Simulation summary

rutile (TiO$_2$), H–Al complex (H$_{\mathrm{i}}$–Al$_{\mathrm{Ti}}$), charge -1, spin 1/2, about C1 symmetry, nucleus: O with 3 Ti at 1.87 to 2.03 Å, 2.03 Å from the atom with the most spin, the higher in isotropic coupling's size of 2 such by r2SCAN on HSE06 geometries → ¹⁷O NQCC 1.23 MHz, Voronoi spin population of the atom 0.010 electrons
α-Al2O3 (R-3c), Cd on Al's site, charge +1, spin 1, about C3 symmetry, nucleus: O with 3 Al at 1.88 to 2.01 Å and 1 Cd at 2.15 Å, with the most spin, mean of 3 alike by r2SCAN on HSE06 geometries → ¹⁷O NQCC -3.84 MHz, Voronoi spin population of the atom 0.249 electrons
zircon (ZrSiO$_4$), La substitutional on Zr, charge +1, spin 1, about C1 symmetry, nucleus: O with 1 Si at 1.68 Å, 1 Zr at 2.23 Å and 1 La at 2.60 Å, 5.15 Å from the atom with the most spin by r2SCAN on HSE06 geometries (remark: the defect's images may have set the spin's place) → ¹⁷O NQCC -6.09 MHz, Voronoi spin population of the atom 0.407 electrons
rutile GeO2 (P42/mnm), N on O's site next to N on O's site, charge +1, spin 1/2, about C1 symmetry, nucleus: O with 3 Ge at 1.87 to 1.92 Å, 2.46 Å from the atom with the most spin by r2SCAN on HSE06 geometries (remark: this charge is never the stable one) → ¹⁷O NQCC 6.88 MHz, Voronoi spin population of the atom 0.067 electrons
β-Ga2O3 (C2/m), Mg on Ga's site next to Mg on Ga's site, charge +1, spin 3/2, on the Ga site with 6 O at a mean 2.00 Å and the Ga site with 6 O at a mean 2.00 Å, about C1 symmetry, nucleus: O with 2 Ga at 1.90 Å and 1 Mg at 2.11 Å, 4.93 Å from the atom with the most spin by r2SCAN on HSE06 geometries → ¹⁷O NQCC -6.09 MHz, Voronoi spin population of the atom 0.545 electrons
periclase (MgO), Ga–Ga complex (Ga$_{\mathrm{Mg}}$–Ga$_{\mathrm{Mg}}$), charge -1, spin 1/2, about C2h symmetry, nucleus: O with 5 Mg at 2.01 to 2.15 Å and 1 Ga at 2.23 Å, 2.23 Å from the atom with the most spin, mean of 4 alike by r2SCAN on HSE06 geometries (remark: this charge is never the stable one) → ¹⁷O NQCC -0.49 MHz, Voronoi spin population of the atom 0.047 electrons
quartz (SiO$_2$) (P3$_2$21), Sn–S complex (Sn$_{\mathrm{Si}}$–S$_{\mathrm{O}}$), charge +1, spin 1/2, about C1 symmetry, nucleus: O with 2 Si at 1.58 to 1.63 Å, 3.01 Å from the atom with the most spin by r2SCAN on HSE06 geometries → ¹⁷O NQCC -5.05 MHz, Voronoi spin population of the atom 0.035 electrons
tetragonal SrTiO$_3$ (I4/mcm), Os substitutional on Ti, charge +1, spin 3/2, about C1 symmetry, nucleus: O with 1 Os at 1.95 Å, 1 Ti at 2.00 Å and 2 Sr at 2.69 to 2.78 Å, 1.95 Å from the atom with the most spin by r2SCAN on HSE06 geometries (remark: some of the distortion may be the host's own) → ¹⁷O NQCC -3.74 MHz, Voronoi spin population of the atom 0.141 electrons
m-HfO$_2$, Ir substitutional on Hf, charge 0, spin 1/2, about C1 symmetry, nucleus: O with 1 Ir at 1.97 Å and 2 Hf at 2.07 to 2.09 Å, 1.97 Å from the atom with the most spin by r2SCAN on HSE06 geometries → ¹⁷O NQCC -5.45 MHz, Voronoi spin population of the atom 0.027 electrons
HfZrO$_4$ (Pc), Y–Mg complex (Y$_{\mathrm{Hf}}$–Mg$_{\mathrm{Hf}}$), polar orthorhombic phase, Hf and Zr in alternate (001) planes, charge 0, spin 1/2, about C1 symmetry, nucleus: O with 2 Zr at 2.03 to 2.06 Å and 1 Y at 2.25 Å, 2.66 Å from the atom with the most spin by r2SCAN on HSE06 geometries (remark: a lower, rearranged state exists) → ¹⁷O NQCC 1.04 MHz, Voronoi spin population of the atom 0.034 electrons
wurtzite ZnO, S–Cu complex (S$_{\mathrm{O}}$–Cu$_{\mathrm{Zn}}$), charge +1, spin 1, about Cs symmetry, nucleus: O with 1 Cu at 1.90 Å and 3 Zn at 2.02 to 2.03 Å, 1.9 Å from the atom with the most spin by r2SCAN on HSE06 geometries (remark: another electronic state than HSE06's) → ¹⁷O NQCC -3.71 MHz, Voronoi spin population of the atom 0.214 electrons
hexagonal La2O3 (P-3m1), Zr on La's site next to interstitial O, charge +2, spin 1/2, about C1 symmetry, nucleus: O with 1 O at 1.33 Å, 1 Zr at 2.33 Å and 3 La at 2.57 to 2.97 Å, part of the defect and with the most spin by HSE06 (remark: the sign means little, as η is near 1) → ¹⁷O NQCC 14.5 MHz, quadrupole asymmetry parameter 0.91